- Au3CuIn2, (110) film, about 8 Å thick, with Ga for the outermost In: DFT-PBEsol theoretical energy gap 0.0 eV
- GeSSe3Sn (#6): PBE+D3(BJ) theoretical energy gap 0.0 eV